Computed values

- Sc5Sb4S (space group I4/mmm), (100) surface, 8.1 Å film: HSEsol (remark: doubtful: it includes the strain energy of another functional's geometry) surface energy 1.14 J/m²
- Ag-Cu compound Ag4Cu3 (space group C2/m), (001) face, 7.5 Å slab: DFT (PBEsol) surface energy 1.19 J/m²
- mercury bismuth arsenide (HgBiAs) (space group P3m1), (11-20) face, 10.2 Å slab: DFT (PBEsol) surface energy 0.42 J/m²
- ordered Ba0.5Sr0.5Te (space group P4/mmm), (110) face, 13.6 Å slab: DFT (PBEsol) surface energy 0.29 J/m²